DFT results

With DFT (r2SCAN), we obtain for monoclinic Sc2GeO5 [C2/c] a static dielectric constant of 11.3. With r2SCAN and r2SCAN+rVV10, we obtain for monoclinic C2H4AgN5O5 [Cc] a static dielectric constant of 5.5. With r2SCAN+U+rVV10 and HSE06, we obtain for rhombohedral CH2CoO3 [R-3] a static dielectric constant of 4.3. Calculations on monoclinic AgNiF5 [C2/c] with r2SCAN+U and HSE06 yield a static dielectric constant of 6.0.